Computed values

[GW (G0W0 from PBE)] SnPtS4 (P2/m), +1% biaxial strain in the (100) plane: theoretical lowest direct band-gap energy E_dir = 1.544 eV
[DFT (r2SCAN)] Y2GeSiO7 (Cm), +3% uniaxial strain along [001]: maximum first-shell bond length around germanium = 1.755 Å, strain averaged over the two transverse directions = -1.003 %
[DFT (PBEsol)] BaZrS3 (barium zirconium sulfide) (P63/mmc) (remark: doubtful: it includes the strain energy of another functional's geometry): E_form = -1.83 eV per atom
[DFT (PBEsol)] Ni2CuAl2 (I4/mmm): ħω_p (directional average) = 5.835 eV, Drude ħω_p (ab-plane component) = 6.073 eV, intraband plasma energy for polarisation parallel to the c axis = 5.329 eV, directionally averaged resistivity–mean free path product = 9.186 10⁻¹⁶ Ω m², ρλ figure of merit for basal-plane transport = 8.330 10⁻¹⁶ Ω m², ρλ along the c-axis = 11.56 10⁻¹⁶ Ω m²
[DFT (LDA)] 1T-tungsten disulfide (P-3m1): near-Fermi-level density of states (DOS, window half-width ≈ 0.2 eV) = 0.402 states/eV per atom, Fermi velocity averaged over the Fermi surface = 4.317 10⁵ m/s, modulus of rigidity (Hill average) = 46.77 GPa, polycrystalline Young's modulus (Hill) = 114.0 GPa, Poisson's ratio (Voigt–Reuss–Hill average) = 0.218 [observed: WS2 (P63/mmc): Young's modulus 302.4 GPa (monolayer)]
[GFN1-xTB (tight binding)] ordered Ga0.75Al0.25P (Cm), +3% biaxial strain in the (001) plane, other dimensions held: E(ε) − E(0) = 18.79 meV/atom, average in-plane normal stress (+ tensile, − compressive) = 4.218 GPa
[GLLB-SC] In2AlN3 (Cmc21), -2.4% biaxial strain in the (100) plane: hole effective mass m_h* harmonically averaged over directions = 0.535 m₀
[r²SCAN+D3(BJ)] LaBiAl2O6 (P42/mcm): conduction-band effective mass = 0.49 m₀
[PET-OMat-S (machine-learned potential)] Nb4CrN5 (I4/mmm) (remark: not the ground state): E_form = -0.86 eV per atom
[PBE+D3(BJ)] ordered Ge0.5Si0.5AsCl (C2), +1.5% biaxial strain in the (001) plane: E(ε) − E(0) = 0.723 meV/atom, average in-plane normal stress (+ tensile, − compressive) = 0.283 GPa
[GFN1-xTB (tight binding)] CuAu-I Al0.5Ga0.5As: incompressibility = 62 GPa
[DFT (PBE)] MnRh (Pm-3m): net magnetization = 2.03 μ_B/atom